Simulation summary

- Mg3AgZn (Cmcm): r2SCAN bulk modulus 55 GPa
- RhNi3Zr2Si4 (P-4m2): r2SCAN bulk modulus 191 GPa